According to MACE-MPA-0 (machine-learned potential), the (010) La2LiO3H surface [Immm] (slab thickness = 9.3 Å) has a surface energy γ of 0.91 J m-2.
According to DFT-HSE06, the (10-10) In2PSb surface [P-3m1] (slab thickness = 6.9 Å) (remark: doubtful: it includes the strain energy of another functional's geometry) has a surface energy γ of 0.35 J m-2.
According to DFT-PBEsol, the (11-20) CrScAs2 surface [R-3m] (slab thickness = 3.8 Å) has a surface energy γ of 1.27 J m-2.
According to DFT-PBEsol, the (0001) Ni3Pt3Mo surface [P6_3/m] (slab thickness = 4.3 Å) has a surface energy γ of 2.07 J m-2.
According to MACE-MPA-0 (machine-learned potential), the (010) CoBa2N2 surface [C2/m] (slab thickness = 8.4 Å) has a surface energy γ of 0.36 J m-2.
According to PET-OMAD-S (machine-learned potential), the (110) Au6PdMg surface [Fmmm] (slab thickness = 7.0 Å) has a surface energy γ of 1.04 J m-2.
According to DFT-r2SCAN, the (110) zircon-type holmium(III) phosphate surface (slab thickness = 4.9 Å) (remark: doubtful: it includes the strain energy of another functional's geometry) has a surface energy γ of 0.49 J m-2.
At the DFT-r2SCAN level, the (100) surface of Cd2HgTe3 [Imm2] (9.2 Å film) shows a surface energy γ of 0.22 J m-2.
At the BEEF-vdW level, the (101) Ir3VTi2 surface [P4/mmm] (slab thickness = 11.0 Å) (remark: doubtful: it includes the strain energy of another functional's geometry) shows a surface energy γ of 2.34 J m-2.
According to DFT-r2SCAN, the (100) AuPd8Fe2 surface [C2/m] (slab thickness = 13.2 Å) has a surface energy γ of 1.91 J m-2.
At the DFT-r2SCAN level, the (001) surface of SrIr4In6 [I-42m] (10.0 Å film) shows a surface energy γ of 1.39 J m-2.
At the DFT-PBEsol level, the (100) InNi8 surface [I4/mmm] (slab thickness = 7.6 Å) shows a surface energy γ of 2.54 J m-2.
At the HISS level, the (110) CuPd8 surface [I4/mmm] (slab thickness = 17.3 Å) (remark: doubtful: it includes the strain energy of another functional's geometry) shows a surface energy γ of 1.42 J m-2.
According to DFT-HSE06, the (100) InCu8 surface [I4/mmm] (slab thickness = 7.8 Å) (remark: doubtful: it includes the strain energy of another functional's geometry) has a surface energy γ of 1.38 J m-2.
At the PET-OMat-S (machine-learned potential) level, the (100) Ir2FeW surface [I4/mmm] (slab thickness = 5.7 Å) shows a surface energy γ of 3.05 J m-2.
At the DFT-PBEsol level, the (11-20) Pd3Mo surface [R-3m] (slab thickness = 6.9 Å) shows a surface energy γ of 2.24 J m-2.